Computed values

compound	symmetry	case	functional	remark	result
TaAgS2	P63/mmc	-	r2SCAN	-	a 3.322 Å; lattice constant c 15.81 Å
La3ZnO	Imma	point defect Vac_{O}⁰, 30-atom cell	r2SCAN	-	average outward displacement of the defect's nearest neighbors 0.043 Å; greatest distance moved by any host atom 0.228 Å
NiCu2Zn3(101) surface	P4/mmm	10.4 Å film	r2SCAN	-	density of states within about 0.2 eV of the Fermi energy 0.339 states/eV per atom
HfTa2Si2	P4/mbm	-	r2SCAN	-	B0 200 GPa
HfRh2Zn	P4/mmm	point defect C_{i}⁰, 32-atom cell	rev-vdW-DF2	-	density of states within about 0.4 eV of the Fermi energy 0.283 states/eV per atom
Mg2Pb2Se3Te	P1	-	PBEsol	doubtful: it relaxed to a cell whose proportions differ from the given one's by over 8%	theoretical min. direct gap 1.335 eV
Ga3AlPSb3	Pmm2	point defect Vac_{P}⁰, 32-atom cell, from the pure elements	WC	doubtful: it includes the strain energy of another functional's geometry	ΔEf 2.9 eV
AgGaP2Se6	P-31c	2D sheet, 1 layer	r2SCAN+D3(BJ)	-	ionization energy 5.6 eV
ScBiFe2O6	Amm2	neutral Sc-on-Fe antisite, 30-atom cell, from the pure elements	r2SCAN	not the ground state	ΔEf -5.2 eV
Rb2Li2PbO4(010) surface	C2/m	3.4 Å film	HISS	-	theoretical E_gap 3.5 eV
AsP3	Cm	2D sheet, 1 layer	MVS	doubtful	ionization energy 6.5 eV
Au4Si	C2221	-	MACE-MPA-0 (machine-learned potential)	doubtful	average volume per atom 19 Å³/atom
Ba3IrO6	C2/m	-	HSE06	-	net spin moment 0.3 μB per atom
ScPdCuSn	F-43m	-	PET-MAD-S 1.6 (machine-learned potential)	-	Voigt–Reuss–Hill shear modulus 40.48 GPa; aggregate Young's modulus Y (VRH) 108.1 GPa; second-order elastic constant C11 134.6 GPa; second-order elastic constant C12 96.60 GPa; second-order elastic constant C44 66.78 GPa; ν (Hill average) 0.335
MgAgAs-type TiPtGe	-	point defect Mo_{Ge}, 12.5% Mo	r2SCAN	-	total magnetization of the cell 2 μ_B; largest local magnetic moment (spin contribution) 1.176 μ_B
Ti8Ta2C5	P-1	Mo substituting for Ti (site 2 of 4), 1 in 16	r2SCAN	-	density of states within about 0.4 eV of the Fermi energy 0.628 states/eV per atom
VCrMoMn3	I4/mmm	-	TM	doubtful	spin polarisation in the vicinity of the Fermi level 44.20 %; largest local magnetic moment (spin contribution) 2.977 μ_B
K2CdCl4	C2/m	Se substituting for Cl (next to 2 Cd), 1 in 16	r2SCAN	-	a 12.81 Å; b 4.049 Å; lattice constant c 8.341 Å; average nearest-neighbor distance at the 2-coordinate dopant site 2.707 Å; atomic volume change ΔΩ/Ω0 0.815 %
AgSn2Se3	Immm	-	r2SCAN	-	ΔEf -0.3 eV atom⁻¹
ScTiVIr2	I-4m2	-	PBEsol	doubtful: it relaxed to a cell whose proportions differ from the given one's by over 8%	B0 178 GPa
BaSr2Cu	R-3m	(11-20) surface, 10.9 Å film	r2SCAN	-	density of states within about 0.2 eV of the Fermi energy 1.286 states/eV per atom
Sc4Ru2NiGa	R-3m	point defect Sc_{Ni}⁰, 32-atom cell	HSE06	-	density of states within about 0.4 eV of the Fermi energy 0.403 states/eV per atom
EuLaI4	C2/c	point defect Hf_{Eu}, 1 in 4	HSE06	doubtful	density of states within about 0.4 eV of the Fermi energy 0.143 states/eV per atom
BaSn2O3(110) surface	C2/c	5.0 Å film	r2SCAN+D3(BJ)	-	CBM depth below vacuum 2.7 eV